First-principles data

With HSE06 hybrid DFT, we obtain for Ge-site Pb (PbGe) (4-fold site) in BaIrGe₃ (space group I4mm) (site fraction 1/15) an energy of substitution of 0.70 eV. With HSEsol, we obtain for a neutral In monovacancy (VIn) (next to 1 Hg, 2 Se and 3 Te) in In₄HgSeTe₂ (space group P2/m) (32-atom supercell) an electronic density of states near the Fermi level (within about 0.4 eV) of 0.313 states/eV per atom. With GGA-PBEsol, we obtain for the (112̄0) TaVN surface (space group P3m1) (slab thickness = 7.5 Å) a surface energy per unit area of 3.15 J m⁻². With r2SCAN meta-GGA, we obtain for O-site F (FO) in LiNbO3-type nickel(II) titanate (site fraction 1/24) (remark: not the ground state) a cell length a of 5.014 angstrom, a unit-cell parameter c of 13.85 angstrom, a ⟨d⟩ from the doped site to its 4 NNs of 2.143 angstrom and a change in average atomic volume of 0.672 %. With HSE06 hybrid DFT, we obtain for a neutral Al vacancy (site 2 of 2) in Al2AsSb (space group Pmc21) (64-atom cell) a calculated largest energy gap near the Fermi level of 0.757 eV and a calculated energy gap between occupied and unoccupied states of 0.000 eV. With r2SCAN meta-GGA, we obtain for neutral H in an interstitial position (Hᵢ) in ZrNbMoN₃ (space group P3̄m1) (48-atom supercell) a maximum host-atom displacement Δr_max of 0.040 angstrom. Calculations on Zn substituting for Bi in Rb2LaBiSe4 (space group P2/m) (1 in 4) with MACE-MPA-0 (machine-learned potential) yield an energy of substitution of 0.99 eV. With r2SCAN meta-GGA, we obtain for IrRhZnAl (space group P-43m) a cell length a of 5.974 angstrom, a ρ of 12.07 g/cm^3, an average nearest-neighbor distance of 2.574 angstrom and an Al–neighbour distance averaged over the 8 closest atoms of 2.575 angstrom. Calculations on the (101̄0) YNi₄GaAl₂ surface (space group R3̄m) (slab thickness = 3.5 Å) with HSE06 hybrid DFT yield a calculated Eg of 0.00 eV. With PET-OMat-S (machine-learned potential), we obtain for the (010) SrAu₂Sn₂ surface (space group P2₁/m) (slab thickness = 9.2 Å) (remark: doubtful: the cells may differ in a second way, such as a distortion that only some of them made, so their differences needn't come from the stated change) a surface energy per unit area of 0.54 J m⁻². With HSE06 hybrid DFT, we obtain for neutral antisite Te on the Se sublattice (TeSe) in Pb₇S₂Se₂Te₃ (space group C2/m) (42-atom supercell) an average outward displacement of the defect's nearest neighbors of 0.103 angstrom and a maximum host-atom displacement Δr_max of 0.104 angstrom. Calculations on Rb-site Cs (Cs_Rb) in Rb₂VF₄ (space group I4/mmm) (site fraction 1/8) with PBEsol+DMFT yield a largest long-lived d-shell local moment in the paramagnetic state of 2.981 Bohr magnetons and a max. d-shell μ_inst of 3.011 Bohr magnetons. With GGA-PBEsol, we obtain for the (101̄0) YCuZn surface (space group P6̄2m) (slab thickness = 12.2 Å) an electron work function of 3.26 eV. Calculations on Sr₃Ca₅ (space group R3̄m) with r2SCAN meta-GGA yield an E_f of 0.02 eV/atom. Calculations on a neutral N monovacancy (VN) (site 1 of 7) in Sc₃InAl₃N₇ (space group Cm) (42-atom supercell) with HSE06 hybrid DFT yield a calculated largest energy gap near the Fermi level of 1.900 eV and a calculated energy gap between occupied and unoccupied states of 0.000 eV. Calculations on Cu-site Ge (GeCu) in La₂Cu₂O₅ (space group Pbam) (site fraction 1/8) with GGA-PBEsol yield an electronic density of states near the Fermi level (within about 0.4 eV) of 0.188 states/eV per atom. Calculations on a neutral Ta monovacancy (VTa) in Hf₃TaRu₄ (space group P4/mmm) (supercell size: 32 atoms, reference: pure elements) with PET-OMAD-S (machine-learned potential) yield an energy of formation of 2.02 eV. With r2SCAN+rVV10+SOC, we obtain for a neutral Pb monovacancy (VPb) (site 2 of 4) in Pb₄Sn₂S₃Se₃ (space group Pmm2) (supercell size: 24 atoms, reference: pure elements) (remark: doubtful: it includes the strain energy of another functional's geometry) an energy of formation of 1.58 eV. Calculations on Cd-site Se (SeCd) in stannite Cu₂CdGeTe₄ (site fraction 1/4) with GGA-PBEsol yield an energy of substitution of 1.70 eV. With HSE06 hybrid DFT, we obtain for a neutral Pt monovacancy (VPt) in NbPtCu (space group P6̄m2) (supercell size: 36 atoms, reference: pure elements) (remark: doubtful: it includes the strain energy of another functional's geometry) an energy of formation of 1.98 eV. Calculations on ScHfZr₂N₄ (space group P2/m) with r2SCAN meta-GGA yield an electronic density of states near the Fermi level (within about 0.4 eV) of 0.275 states/eV per atom. Calculations on a 2D form of ZrSnPtS₆ (space group Cm) (2-layer stack) with rVV10 yield an ionization potential (IP) of 6.50 eV. With r2SCAN+SOC, we obtain for a neutral Si vacancy in PtGaSi (space group F-43m) (48-atom cell, from the pure elements) (remark: doubtful: it includes the strain energy of another functional's geometry) an energy of formation of 1.12 eV. Calculations on a neutral Al monovacancy (VAl) (site 4 of 5) in La₂AgAl₇ (space group P4mm) (supercell size: 40 atoms, reference: pure elements) with SCAN+rVV10 (remark: doubtful: it includes the strain energy of another functional's geometry) yield an energy of formation of 1.22 eV.